compound & symmetry & system & method & result \\
\hline
monoclinic Ge3Si & C2/m & - & Tersoff (force field) & lowest zone-center optical phonon frequency (negative if imaginary) 113.8 cm^-1 \\
orthorhombic Mg3B5C & Amm2 & under biaxial strain of +2.4% in the (010) plane, other dimensions fixed & vdW-DF-cx & density of states N(E) averaged over approximately EF ± 0.2 eV 0.160 states/eV per atom \\
orthorhombic WMo2Si6 & C222 & - & PET-OMAD-S (machine-learned potential) & average volume per atom 13 Å³ per atom \\
GaAlP2 & P-4m2 & - & optB88-vdW & formation energy -0.6 eV per atom \\
trigonal MgZnO2 & P3m1 & biaxially strained by +1.6% in the (0001) plane & PBE & electron band mass 0.27 m₀ \\
Hf3Ge2 & P4/mbm & +3.6% uniaxial strain along [110], other dimensions held & r²SCAN & mean distance to the closest neighbouring atom 2.744 Å; shortest Hf–neighbor distance in the first coordination shell 2.735 Å; maximum distance from Hf to its first-shell neighbors 2.880 Å \\
monoclinic CrTiCN & Cm & biaxially strained by -1.5% in the (001) plane & r2SCAN+rVV10 & density of states N(E) averaged over approximately EF ± 0.4 eV 0.170 states/eV per atom; maximum site-projected spin moment 2.240 μB \\
rhombohedral AlGa4P3As2 & R3m & - & AM05 & electron band mass 0.12 m₀ \\